Crystal  System  Theory  Remark  Quadrupole coupling C_Q of ¹⁷O [MHz]
amorphous InGaZnO4 of low density (5.24 g/cm³)  O atom (bonded to 3 In; 3.46 Å from the defect) at interstitial H (charge -1; as a hydroxyl; nearest metals Zn at 2.5 Å, In at 2.5 Å, In at 2.6 Å, Zn at 2.6 Å and In at 3.6 Å)  LAK on r2SCAN geometries  such values missed their lab check; a learned potential made the glass; metals trap two of the electrons, and in HSE06 such forms are almost never as stable as charge +1; includes a lasting rearrangement of the glass  5.23